DFT results

crystal  space group  system  theory  density of states within about 0.2 eV of the Fermi level [states/eV per atom]
Zr2As  I4/mmm, tetragonal  at 8 GPa  DFT-PBEsol  0.554